Calculated properties

r2SCAN meta-GGA gives SrZn$_2$P$_2$ (strontium zinc phosphide) [P$\bar{3}$m1, No. 164] a maximum directional lattice thermal conductivity at 300 K from the Boltzmann transport equation with r2SCAN of 8.91 W m-1 K-1.